| Formula | Symmetry | System | Theory | Remark | Result |
|---|---|---|---|---|---|
| BiNaF6 | Fm-3m | at the lattice parameters of NaSbF6 | rev-vdW-DF2 | doubtful | m_h* (harmonic average over directions) 4.132 m_0 |
| Al2AsSb | P-4m2 | - | PBE+D3 | - | m_h* (harmonic average over directions) 0.185 m_0; arithmetic mean of the Voigt and Reuss shear moduli 34.10 GPa; isotropic Young's modulus in the Voigt–Reuss–Hill (VRH) scheme 85.93 GPa; elastic stiffness coefficient c11 111.7 GPa; elastic stiffness coefficient c12 23.10 GPa |
| Zn3MgO4 | P3m1 | (0001) in-plane biaxial strain of +1.5% | PBE+D4 | - | m_h* (harmonic average over directions) 0.803 m_0 |
| AgP2 | P21/c | - | PBEsol | - | m_h* (harmonic average over directions) 0.283 m_0 |
| Ta2LiAgO6 | Cmmm | pressurized to 12 GPa | SCAN | - | m_h* (harmonic average over directions) 0.832 m_0 |
| ZrHfCaBaO6 | Pmmm | at the lattice parameters of BaPbHfZrO6 | PBEsol | doubtful | m_h* (harmonic average over directions) 1.242 m_0 |
| MoSeTe | - | sheet | PBE | - | m_h* (harmonic average over directions) 0.820 m_0 |
| TiOF2 | P4/mmm | pressurized to 6 GPa | PBEsol | - | m_h* (harmonic average over directions) 0.515 m_0 |
| GaInAl2O6 | P-6m2 | at the lattice parameters of Sc2InGaO6 | PBEsol | - | m_h* (harmonic average over directions) 1.657 m_0 |
| NbAlMg4O8 | I-4 | shear strain of +2.25% between the [001] and [100] directions | PBE | doubtful | m_h* (harmonic average over directions) 2.977 m_0 |
| TiHfPb2O6 | Fm-3m | (001) in-plane biaxial strain of +2% | mBJ | - | m_h* (harmonic average over directions) 0.544 m_0 |
| HgCl | I4/mmm | +2% biaxial strain in the (100) plane, other dimensions held | r2SCAN | doubtful | m_h* (harmonic average over directions) 1.701 m_0 |
| TaLiO3 | Pnma | - | GLLB-SC | doubtful | m_h* (harmonic average over directions) 3.571 m_0 |
| Cs2Te3 | Cmc21 | - | PBEsol | - | m_h* (harmonic average over directions) 0.551 m_0 |
| Ga2O3 | P-3m1 | - | PBEsol | - | m_h* (harmonic average over directions) 0.779 m_0 |
| Re3S4Cl | P-1 | (001) biaxial strain, ε_∥ = +3%, ε_⊥ = 0 | LDA | - | m_h* (harmonic average over directions) 1.021 m_0 |
| Ba4GeSeTe4 | R3m | - | PBEsol | - | m_h* (harmonic average over directions) 0.459 m_0 |
| SnSi5Ge6 | Cm | - | PBE | - | m_h* (harmonic average over directions) 0.097 m_0 |
| SnZnO3 | C2/m | - | PBEsol | doubtful | m_h* (harmonic average over directions) 2.323 m_0 |
| Li2TaNbO6 | R3 | +0.75% shear strain between [11-20] and [0001] | PBE | - | m_h* (harmonic average over directions) 1.951 m_0; total energy per atom referenced to zero strain 0.118 meV/atom; shear stress component 0.482 GPa |
| GeSi3 | R3m | +1.2% axial strain in the [0001] direction | GFN1-xTB (tight binding) | doubtful: the gap is so narrow that the bands may be inverted | m_h* (harmonic average over directions) 0.288 m_0 |
| AsI3 | R-3 | -1.6% axial strain in the [1-100] direction | r²SCAN+D3(BJ) | doubtful | m_h* (harmonic average over directions) 1.200 m_0 |
| AlSc3GaN5 | Cm | - | vdW-DF | - | m_h* (harmonic average over directions) 0.476 m_0 |
| CoLi2Cl4 | Cmmm | (001) in-plane biaxial strain of -3% | PBE | doubtful | m_h* (harmonic average over directions) 6.684 m_0 |